| Crystal | Space group | System | Functional | Remark | Calculated energy gap [eV] | experiment |
|---|---|---|---|---|---|---|
| ScLi3As2 | P-3m1, no. 164 | - | HSE12 | - | 0.48 | - |
| RuCs2I6 | Fm-3m, no. 225 | on the lattice of Rb2RuI6 | PBEsol+DMFT | - | 0.48 | - |
| Mo5Ti3 | P4/mmm, no. 123 | -2.4% biaxial strain in the (110) plane | r2SCAN+SOC | - | 0.00 | - |
| SnAg4 | C2/m, no. 12 | +3.6% biaxial strain in the (100) plane | HSE06 | - | 0.00 | - |
| CsCl-type HgCa | - | - | HSE12s+SOC | - | 0.00 | band gap 0 eV (B2 (CsCl type), a metal, no gap) |
| Ni2Cu4Al | R3m | -1.6% biaxial strain in the (0001) plane | HSE06 | - | 0.00 | - |
| NiAg2W3 | P4/mmm, no. 123 | - | r²SCAN | - | 0.00 | - |
| Sn2MnZr6 | P-62m, no. 189 | at 2 GPa | SOGGA11 | - | 0.00 | - |
| RuW4MoTa6 | Imm2, no. 44 | - | HSE06 | - | 0.00 | - |
| LaFCl2 | R3m | - | r2SCAN+D3(BJ) | doubtful: two programs disagree under rev-vdW-DF2 | 4.74 | - |
| Sr6ZnAl | Pmmm | - | vdW-DF-cx | - | 0.00 | - |
| CrCoPr2O6 | R-3, no. 148 | - | PBEsol | - | 0.00 | - |